We ran r2SCAN on Zn4S3Se [P3m1] and found that its volume is 20.4 Å³ per atom.